We ran r2SCAN meta-GGA on a (110)-oriented surface of BaSrHfZrO6 [F-43m] and found that its surface energy is 1.35 J/m².